Computed values

Within DFT-PBEsol, substitutional erbium on the gadolinium site in zircon-type GdVO4 (1 out of 6) is found to have an a-axis length of 7.171 Å, a cell parameter along the c axis of 6.278 Å, an average of the 8 shortest interatomic distances from the doping site of 2.358 Å and a ΔV_atom/V_atom of -0.696 %. Within DFT-r2SCAN, substitutional germanium on the tellurium site in TlSe-type In0.5Ga0.5Te (1 out of 16) is found to have an a-axis length of 8.382 Å, a cell parameter along the c axis of 6.831 Å, an average of the 2 shortest interatomic distances from the doping site of 2.537 Å and a ΔV_atom/V_atom of -3.120 %. Substitutional zirconium on the tantalum site in TaPd5Al (#123) (1 out of 4) was studied in DFT-r2SCAN, where its a-axis length equals 3.997 Å, its cell parameter along the c axis equals 6.872 Å, its average of the 12 shortest interatomic distances from the doping site equals 2.820 Å and its ΔV_atom/V_atom equals 0.715 %. Substitutional arsenic on the selenium site in CsNa2SbSe4 (#121) (1 out of 16) was studied in DFT-HSE06, where its a-axis length equals 7.704 Å, its cell parameter along the c axis equals 9.343 Å, its average distance from the impurity site to its closest neighbour equals 2.547 Å and its ΔV_atom/V_atom equals 0.537 %. Within DFT-r2SCAN, Cs2ZnSi (#63) is found to have an a-axis length of 11.64 Å, a unit cell dimension b of 7.878 Å and a cell parameter along the c axis of 6.651 Å. Substitutional phosphorus on the oxygen site (next to 1 Ca, 1 Te and 1 Zr) in CaZr2TeO8 (#65) (1 out of 16) was studied in DFT-r2SCAN, where its a-axis length equals 6.852 Å, its unit cell dimension b equals 7.272 Å, its cell parameter along the c axis equals 6.706 Å, its average of the 3 shortest interatomic distances from the doping site equals 2.330 Å and its ΔV_atom/V_atom equals 8.458 %. Within DFT-r2SCAN, substitutional iodine on the tellurium site in Ba5Bi2OTe (#123) (1 out of 4) is found to have an a-axis length of 5.256 Å, a cell parameter along the c axis of 12.91 Å, an average of the 6 shortest interatomic distances from the doping site of 3.726 Å and a ΔV_atom/V_atom of 0.012 %. Substitutional magnesium on the cobalt site in MnCoGe (#194) (1 out of 12) was studied in DFT-PBEsol, where its a-axis length equals 4.043 Å, its cell parameter along the c axis equals 5.059 Å, its average of the 11 shortest interatomic distances from the doping site equals 2.621 Å and its ΔV_atom/V_atom equals 1.806 %. Substitutional beryllium on the magnesium site in NiAs-type MgTe (#194) (5.56% Be doping) was studied in DFT-HSE06, where its a-axis length equals 4.206 Å, its cell parameter along the c axis equals 6.828 Å, its average of the 6 shortest interatomic distances from the doping site equals 2.821 Å and its ΔV_atom/V_atom equals 0.293 %. Sc6PtSe2 (#189) was studied in DFT-PBEsol, where its a-axis length equals 7.456 Å, its cell parameter along the c axis equals 3.648 Å, its crystal density equals 5.888 g cm⁻³, its mean nearest-neighbour (NN) spacing equals 2.774 Å and its mean nearest-neighbour (NN) distance of selenium for a coordination number of 9 equals 2.879 Å. Within DFT-r2SCAN, substitutional bismuth on the arsenic site (next to 1 Al and 3 Ga) in ordered Ga0.625Al0.375As (#115) (1 out of 32) is found to have an a-axis length of 8.052 Å, a cell parameter along the c axis of 5.689 Å, an average of the 4 shortest interatomic distances from the doping site of 2.648 Å and a ΔV_atom/V_atom of 1.079 %. Sr3Pd7In2 (#12) was studied in DFT-r2SCAN, where its a-axis length equals 9.950 Å, its unit cell dimension b equals 5.745 Å and its cell parameter along the c axis equals 9.318 Å. Ba2Ga3Sn (#25) was studied in DFT-r2SCAN, where its a-axis length equals 4.504 Å, its unit cell dimension b equals 5.173 Å and its cell parameter along the c axis equals 7.819 Å. Within DFT-r2SCAN, Y2Au2Sn (P42/mnm) is found to have an a-axis length of 7.881 Å and a cell parameter along the c axis of 7.517 Å. BeHg4Se3Te2 (#44) was studied in DFT-r2SCAN, where its a-axis length equals 4.287 Å, its unit cell dimension b equals 4.327 Å, its cell parameter along the c axis equals 31.41 Å, its crystal density equals 7.429 g cm⁻³, its mean nearest-neighbour (NN) spacing equals 2.628 Å and its mean nearest-neighbour (NN) distance of tellurium for a coordination number of 4 equals 2.733 Å. Within DFT-r2SCAN, substitutional lead on the indium site in Ca2Zn2In (#127) (1 out of 6) is found to have an a-axis length of 7.627 Å, a cell parameter along the c axis of 4.198 Å, an average of the 4 shortest interatomic distances from the doping site of 3.133 Å and a ΔV_atom/V_atom of 0.503 %. Within DFT-r2SCAN, substitutional sulfur on the chlorine site in K2MnCl6 (#225) (1 out of 24) is found to have an a-axis length of 9.675 Å, an average distance from the impurity site to its closest neighbour of 2.251 Å and a ΔV_atom/V_atom of 0.049 %. Nb5Se4 (#87) was studied in DFT-r2SCAN, where its a-axis length equals 9.939 Å, its cell parameter along the c axis equals 3.454 Å, its crystal density equals 7.596 g cm⁻³, its mean nearest-neighbour (NN) spacing equals 2.641 Å and its shortest interatomic distance d_min equals 2.615 Å. When it is measured, a = 9.868, c = 3.447 Å (Ti5Te4 type, single crystal, single-crystal X-ray diffraction). Within DFT-PBEsol, RuCo4Ag3 (#1) is found to have an a-axis length of 2.620 Å, a unit cell dimension b of 4.886 Å, a cell parameter along the c axis of 8.878 Å, a crystal density of 10.36 g cm⁻³, a mean nearest-neighbour (NN) spacing of 2.474 Å and a mean nearest-neighbour (NN) distance of cobalt for a coordination number of 12 of 2.566 Å. Within DFT-PBEsol, CoPt2Ni3 (#156) is found to have an a-axis length of 2.625 Å, a cell parameter along the c axis of 12.37 Å, a crystal density of 14.07 g cm⁻³, a mean nearest-neighbour (NN) spacing of 2.526 Å and a shortest interatomic distance d_min of 2.432 Å. Within DFT-PBEsol, Ti6Co7Al16 (Fm-3m) is found to have an a-axis length of 11.66 Å. BaYCuS3 (#63) was studied in DFT-r2SCAN, where its a-axis length equals 4.012 Å, its unit cell dimension b equals 13.52 Å and its cell parameter along the c axis equals 10.24 Å. CrMoPt6 (#187) was studied in DFT-r2SCAN, where its a-axis length equals 5.516 Å, its cell parameter along the c axis equals 4.580 Å and its mean nearest-neighbour (NN) distance of molybdenum for a coordination number of 12 equals 2.766 Å. MgCdZnSe3 (#156) was studied in DFT-r2SCAN, where its a-axis length equals 4.179 Å and its cell parameter along the c axis equals 10.28 Å.